First-principles data

Compound  Space group  Theory  Result
Fe2ScB2  #139  r2SCAN  DOS(EF) 0.36 per eV per atom
CuPdSc2  #225  r2SCAN  mean net atomic charge of Sc from Bader analysis 1.55 e; mean net atomic charge of Pd from Bader analysis -1.88 e; mean net atomic charge of Cu from Bader analysis -1.22 e
Hg2KRb2F7  #139  r2SCAN  VB1–VB2 splitting 0.00 eV
Zn12Au7Sc2  #147  r2SCAN  per-atom electron population of the occupied Sc(3d) states 2.0; mean energy of the filled scandium 3d states measured from the Fermi level -2.21 eV; per-atom electron population of the occupied Au(5d) states 9.7; mean energy of the filled gold 5d states measured from the Fermi level -5.17 eV; per-atom electron population of the occupied Zn(3d) states 10; mean energy of the filled zinc 3d states measured from the Fermi level -7.60 eV
TaBi2O5F  #29  r2SCAN  formation energy relative to the convex hull 0.0 meV/atom; E_coh 5.33 eV atom⁻¹; volumetric mass density 9.47 g/cc; heat of formation with spin-orbit effects included -2.157 eV atom⁻¹
SnPF7  #1  r2SCAN+rVV10  per-atom electron population of the occupied Sn(5s) states 1.8; Sn 5s-band center vs. VBM (occupied states) -2.36 eV; per-atom electron population of the occupied Sn(5p) states 0.7; Sn 5p-band center vs. VBM (occupied states) -3.54 eV; per-atom electron population of the occupied P(3p) states 0.8; P 3p-band center vs. VBM (occupied states) -7.12 eV
AlIrCoY2  #44  r2SCAN  formation energy per atom -0.63 eV atom⁻¹
Mn2MgRb3F9  #164  r2SCAN+U  formation energy relative to the convex hull 0.0 meV/atom; volumetric mass density 4.26 g/cc
SrHfF6  Fm-3m  r2SCAN  formation energy per atom -4.13 eV atom⁻¹
VTi2Mg  #123  r2SCAN  mean net atomic charge of Ti from Bader analysis 0.10 e; mean net atomic charge of V from Bader analysis -1.10 e
AuPaP2O8  #12  r2SCAN  electron effective mass mn* (density of states) 27 m_0; effective density of states for electrons at T = 300 K 3.4e+21 cm⁻³; CB1–CB2 separation 0.30 eV; valence-band hole effective mass 27 m_0; hole DOS mass mdh 20 m_0; effective density of states in the valence band at 300 K 2.3e+21 cm⁻³
Ga2Hg2I7  #1  r2SCAN+rVV10  DOS(EF) 0.22 per eV per atom